DFT results

compound & space group & system & functional & energy relative to the unstrained structure [meV per atom] & uniaxial stress (+ tensile, − compressive) [GPa] \\
\hline
Pb$_3$SnO$_6$ & R$\bar{3}$ & uniaxial [11$\bar{2}$0] strain of +1% & r2SCAN+rVV10 & 0.593 & 1.378 \\